LiMgAlH6 (space group R3) | DFT-r2SCAN | modulus of rigidity: 33 GPa | modulus of elasticity: 78 GPa
VFe3Si2 (space group P-3m1, trigonal) | DFT-r2SCAN | modulus of rigidity: 143 GPa | modulus of elasticity: 357 GPa
ZnAl2Se2S2 (space group Imma, orthorhombic) | DFT-r2SCAN | modulus of rigidity: 44 GPa | modulus of elasticity: 113 GPa
Cu2MgSe2 (space group P-3m1, trigonal) | DFT-r2SCAN | modulus of rigidity: 34.1 GPa | modulus of elasticity: 89 GPa
Y5ZrN6 (space group C2/m, monoclinic) | DFT-r2SCAN | modulus of rigidity: 138 GPa | modulus of elasticity: 331 GPa
Ti2NbSi (space group Cmcm) | DFT-r2SCAN | modulus of rigidity: 77 GPa | modulus of elasticity: 198 GPa
La4BiTe3 (space group I4/mmm) | r2SCAN+rVV10 | modulus of rigidity: 28 GPa | modulus of elasticity: 73 GPa
CaMoO3 (space group Pnma, orthorhombic) | r2SCAN+U | modulus of rigidity: 86 GPa | modulus of elasticity: 222 GPa
perovskite dysprosium chromite | r2SCAN+U | modulus of rigidity: 107 GPa | modulus of elasticity: 274 GPa
Pt2CuAl (space group P4/mmm) | DFT-r2SCAN | modulus of rigidity: 92 GPa | modulus of elasticity: 242 GPa
ZrTi2O (space group Cmmm, orthorhombic) | DFT-r2SCAN | modulus of rigidity: 97 GPa | modulus of elasticity: 241 GPa
Mn3Ni (space group I4/mmm) | DFT-r2SCAN | modulus of rigidity: 70 GPa | modulus of elasticity: 174 GPa
Co3Al2B2 (space group Cmmm) | DFT-r2SCAN | modulus of rigidity: 124 GPa | modulus of elasticity: 310 GPa
Pd5Au7 (space group C2/m, monoclinic) | DFT-r2SCAN | modulus of rigidity: 39 GPa | modulus of elasticity: 108 GPa
W3O8 (space group Cmmm) | DFT-r2SCAN | modulus of rigidity: 143 GPa | modulus of elasticity: 369 GPa
perovskite gadolinium manganite | r2SCAN+U | modulus of rigidity: 75 GPa | modulus of elasticity: 196 GPa
Na3PaF8 (space group I4/mmm) | DFT-r2SCAN | modulus of rigidity: 24 GPa | modulus of elasticity: 63 GPa
ZrMnSi (space group Pnma, orthorhombic) | DFT-r2SCAN | modulus of rigidity: 99 GPa | modulus of elasticity: 236 GPa
Dy2AlS (space group Cmcm, orthorhombic) | DFT-r2SCAN | modulus of rigidity: 41 GPa | modulus of elasticity: 104 GPa
Sb2TeBr (space group R-3m, rhombohedral) | r2SCAN+rVV10 | modulus of rigidity: 13 GPa | modulus of elasticity: 33 GPa
V4O9 (space group Pnma, orthorhombic) | r2SCAN+U | modulus of rigidity: 47 GPa | modulus of elasticity: 123 GPa
CaZrGeO5 (space group P-1, triclinic) | DFT-r2SCAN | modulus of rigidity: 59 GPa | modulus of elasticity: 150 GPa
L21 Ni2FeSi | DFT-r2SCAN | modulus of rigidity: 53 GPa | modulus of elasticity: 146 GPa
BaV3O8 (space group P2_1/m, monoclinic) | r2SCAN+U | modulus of rigidity: 33 GPa | modulus of elasticity: 86 GPa